DFT results

## (2×2)-O_hcp/Ru(0001) at θ_O = 0.25, surface Ru atom (bonded to 9 Ru, and to Cl of the adsorbate; 1.2 Å below the adsorbate-free surface's top heavy atom; one of 2 alike) beside intact adsorbed HfCl4, coverage 0.99 per nm²
RPBE ΔSCF on r2SCAN+rVV10 geometries results
remark: its lab check passed, but had no case like this
Ru 3d5/2 binding energy (referenced to the Fermi level, calibrated to one measured line): 279.71 eV
Ru 3d5/2 binding energy shift relative to the substrate peak: -0.28 eV